| formula | space group | functional | remark | formation energy [eV per atom] |
|---|---|---|---|---|
| monoclinic C3H6CrN2O6 | P2_1/m, #11 | MS1 | doubtful: it includes the strain energy of another functional's geometry | -0.4 |
| BaBiF6 | C2/m | MS-PBEl | doubtful: it includes the strain energy of another functional's geometry | -2.6 |
| orthorhombic LaInCaTe3 | Cmcm, #63 | DFT-r2SCAN | - | -1.3 |
| BeCdGeO4 | I-4 | DFT-HSE06 | - | -1.9 |
| tetragonal FeAg8 | I4/mmm, #139 | DFT (LDA) | doubtful: it includes the strain energy of another functional's geometry | 0.2 |
| rhombohedral AgSn2Sb | R-3m, #166 | MACE-MPA-0 (machine-learned potential) | - | 0.1 |
| tetragonal NdZnIn3 | I4mm, #107 | DFT-PBEsol | - | -0.3 |
| rhombohedral In8As3Sb5 | R3m, #160 | MACE-MPA-0 (machine-learned potential) | - | -0.1 |
| monoclinic In3Al2P3As2 | Cm, #8 | PET-OMat-S (machine-learned potential) | - | -0.4 |
| orthorhombic ReW3S4Se4 | Imm2, #44 | r2SCAN+D3(BJ) | - | -0.7 |
| monoclinic AgAuI4 | C2/m, #12 | PBEsol+D3(BJ) | doubtful: it includes the strain energy of another functional's geometry | -0.4 |
| orthorhombic Sc4N | Cmce, #64 | DFT-PBEsol | - | -0.7 |
| trigonal SrSbAsO6 | P-31m, #162 | MACE-MPA-0 (machine-learned potential) | - | -2.0 |
| Ta3ReS6Se2 | Imm2 | HSE06+D3(BJ) | doubtful: it includes the strain energy of another functional's geometry | -1.1 |
| trigonal TaNbSn2Se6Te2 | P3m1, #156 | DFT-HSE06 | doubtful: it includes the strain energy of another functional's geometry | -0.5 |
| orthorhombic Si5Ge4Sn | Imm2, #44 | DFT-PBEsol | - | 0.1 |
| orthorhombic Ga2AlAsP2 | C222_1, #20 | SCAN | doubtful: it includes the strain energy of another functional's geometry | -0.5 |
| CaCrBr6 | R-3 | DFT-HSE06 | - | -1.2 |
| tetragonal Ni6CuAgAl4 | I4/mmm, #139 | DFT-HSE06 | - | -0.4 |
| monoclinic Ta3WAs4 | Cm, #8 | TM | doubtful: it includes the strain energy of another functional's geometry | -0.4 |
| monoclinic Tl2YBiS4 | P2/m, #10 | AM05 | - | -1.0 |
| trigonal RbGeBiI6 | P312, #149 | MS0 | doubtful: it includes the strain energy of another functional's geometry | -0.8 |
| trigonal SnHfMoS6 | P3m1, #156 | rVV10 | - | -0.9 |
| ZrOTe | P63mc | TM | doubtful: it includes the strain energy of another functional's geometry | -2.0 |